Simulation summary

HSE12s run on niobium platinum silicide NbPtSi [Pnma, orthorhombic], Ir replacing Pt (Ir_Pt), 1/8 substitution finished: D(E) averaged from about 0.4 eV below to about 0.4 eV above EF = 0.408 states/eV per atom
r2SCAN meta-GGA run on Sc2BiO2 [I4/mmm], (101) surface, 10.5 Å film (remark: doubtful) finished: D(E) averaged from about 0.2 eV below to about 0.2 eV above EF = 0.098 states/eV per atom